With TM, we obtain for Sn substituting for Mg (8-fold site) in Mg4Ag3Ga (P4/mmm) (1 in 16) (remark: doubtful) a N(E) within ~0.4 eV of EF of 0.326 states/eV per atom.
With r2SCAN, we obtain for Al incorporated on the Zn sublattice (AlZn) (site 1 of 5) in Zn5HgS3Te3 (P3m1, #156) (1-in-15 replacement) a theoretical electronic gap between occupied and empty levels of 0.000 eV.
With r2SCAN, we obtain for ScSrAs (P4/nmm, #129) a theoretical bandgap of 0.00 eV.
With HSE06, we obtain for a (001) slab of Fe4HfGe6 (I-42m, #121) (slab thickness = 4.3 Å) a theoretical bandgap of 0.00 eV.
Calculations on the (110) surface of GdHg (Pm-3m) (10.4 Å film) with r2SCAN yield a vacuum work function of 3.45 eV.
Calculations on Zr4CaSr3N8 (C2/m, #12) with MACE-MPA-0 (machine-learned potential) yield a cell volume per atom of 14.4 A^3/atom.
Calculations on Al4InAs3Sb2 (Cm, #8) with SCAN (remark: doubtful: it includes the strain energy of another functional's geometry) yield a formation energy per atom of -0.38 eV atom⁻¹.
Calculations on the (001) surface of Ta2NbO6 (P42/mnm) (13.0 Å film) with r2SCAN yield a N(E) within ~0.2 eV of EF of 0.490 states/eV per atom.
With PBEsol, we obtain for Al2Tl2Li4Se3S5 (P1, #1) a mean interatomic distance between sulfur and its 4 nearest neighbouring atoms of 2.423 Å.
With HSE06, we obtain for a (11-20) slab of CdS (R3m, #160) (slab thickness = 4.1 Å) an average nearest-neighbor distance ⟨dNN⟩ of 2.460 Å, a film thickness measured between the outermost atomic centers of 2.450 Å and a shortest interatomic contact of 2.457 Å.
With PBEsol, we obtain for Be2Si2AsP3 (C2, #5) a bulk modulus B0 of 94 GPa.
Calculations on neutral interstitial H (H_{i}) in In5AgCa2 (I4/mmm, #139) (32 atoms per supercell) with HSE06 yield a N(E) within ~0.4 eV of EF of 0.369 states/eV per atom.
With HSE06, we obtain for a neutral vanadium antisite on the Ag site in VAg2KO4 (I-42m, #121) (32 atoms per supercell) (remark: doubtful) a theoretical maximum bandgap in the neighbourhood of the Fermi energy of 1.079 eV.
With r2SCAN, we obtain for Zn incorporated on the Co sublattice (ZnCo) (site 1 of 6) in CuNi7Co6 (P3m1, #156) (with 4.17% zinc) a unit-cell edge length a of 2.470 Å, a c-axis lattice parameter of 28.35 Å, an average distance from the dopant site to its 12 nearest neighbors of 2.484 Å and a volume change per atom of 0.339 %.
With LDA, we obtain for neutral interstitial N (N_{i}) in Ag5La (F-43m, #216) (La-rich limit, 24-atom supercell) (remark: doubtful: it includes the strain energy of another functional's geometry) a ΔEf of 0.26 eV.
Calculations on a freestanding sheet of GdTe3 (Cmcm, #63) (thickness of 2 layers) with HSE06+D3(BJ) (remark: doubtful: this k-mesh is coarse for a metal) yield a vacuum work function of 5.07 eV.